DFT results

When Ga1 Mg1 Zn2 (space group Pmma, orthorhombic) (+2% strain along the [001] axis, no transverse cell relaxation) is calculated with MS-PBEl, the density of states within about 0.2 eV of the Fermi level is 0.313 states/eV per atom. When Mo2 Nb1 Si2 V3 (space group Pmm2, orthorhombic) (+0.5% axial strain in the [010] direction) is calculated with HISS, the density of states within about 0.2 eV of the Fermi level is 0.294 states/eV per atom, the energy relative to the unstrained cell is 0.471 meV/atom and the uniaxial stress, positive in tension is 2.121 GPa.